Calculations on a Ga atom (neighbours O at 1.83, 1.84 and 1.92 Å; H at 1.62 Å; nearest metal In at 3.08 Å; 1.62 Å from the defect) at an O vacancy holding two H (charge +2; as one H on metal and a hydroxyl; the missing O was bonded to 2 In and 1 Ga; nearest metals Ga at 1.8 Å, In at 2.1 Å, In at 3.0 Å, Ga at 3.7 Å and Ga at 3.7 Å) in amorphous InGaZnO4 with LAK ΔSCF on r2SCAN geometries (remark: not checked against measurements; a learned potential made the glass; without the cell's charged background, about 0.2 eV higher per unit of positive charge) yield a gallium 2p core-level binding energy minus its mean value in the film without defects of 0.35 eV.
Calculations on the nearest metal to an H on metal at an O vacancy holding two H (charge 0) in a-GaZnO (Ga:Zn = 2:1) with LAK ΔSCF on r2SCAN geometries (remark: not checked against measurements; a learned potential made the glass) yield an avg. ΔBE(Ga 2p) (4 Ga sites, vs. mean Ga BE of the defect-free film) of 0.17 eV, a Ga 2p CLS (min. of 4 Ga sites, site BE minus average Ga BE in the defect-free film) of 0.07 eV, a highest gallium 2p binding-energy shift among the 4 sites occupied by gallium, with that element's mean in the defect-free film taken as zero of 0.37 eV and a 1-sigma scatter of the Ga 2p core-electron binding energy shift (ΔCEBE) across 4 sites where the atom concerned is gallium of 0.14 eV.
With HSE06 ΔSCF on r2SCAN geometries, we obtain for a Ga atom (neighbours O at 1.83, 1.89 and 1.93 Å; H at 1.55 Å; nearest metal Ga at 3.11 Å; 1.55 Å from the defect) at an O vacancy holding one H (charge -1; as H on metal; the missing O was bonded to 3 Ga; nearest metals Ga at 1.4 Å, In at 2.1 Å, Zn at 2.4 Å, Ga at 3.3 Å and Ga at 3.4 Å) in amorphous 1:3:2 indium-gallium-zinc oxide (remark: not checked against measurements; a learned potential made the glass; metals trap two of the electrons, and in HSE06 such forms are almost never as stable as charge +1; without the cell's charged background, about 0.2 eV higher per unit of positive charge) a gallium 2p core-level binding energy minus its mean value in the film without defects of -0.27 eV.
With r2SCAN ΔSCF, we obtain for a Ga atom (with a share of the trapped electrons; neighbours O at 1.86, 1.87 and 1.94 Å; nearest metal In at 2.53 Å; 2.6 Å from the defect) at interstitial H (charge -1; as a hydroxyl; nearest metals Ga at 2.6 Å, In at 2.6 Å, In at 2.6 Å, In at 2.7 Å and In at 3.2 Å) in a-InGaO (In:Ga = 1:1) (remark: not checked against measurements; a learned potential made the glass; it may ionize in a larger cell; metals trap two of the electrons, and in HSE06 such forms are almost never as stable as charge +1; without the cell's charged background, about 0.2 eV higher per unit of positive charge) a gallium 2p core-level binding energy minus its mean value in the film without defects of -0.66 eV.
With HSE06 ΔSCF on r2SCAN geometries, we obtain for the N_{As}–V_{As} pair in gallium arsenide (charge -1, atom: Ga with 1 N at 2.11 Å, 2 As at 2.54 to 2.72 Å and 1 Ga at 2.86 Å, 2.1 Å from the defect) (remark: such values missed their lab check, which had only other elements; one k-point can split like atoms by about 0.3 eV) a Ga 2p BE shift vs. pristine crystal of -0.27 eV.